crystal & space group & system & method & surface formation energy [J/m^2] \\
\hline
CBTSe(10-12) surface & P3121 & - & DFT-r2SCAN & 0.43 \\
AsMg2P3Sn2(210) surface & C2 & - & r2SCAN+rVV10 & 0.90 \\
CrGaO3(100) surface & C2/c & - & r2SCAN+U & 1.51 \\
Cs2Rb4O & I4/mmm & (001) surface & DFT-r2SCAN & 0.07 \\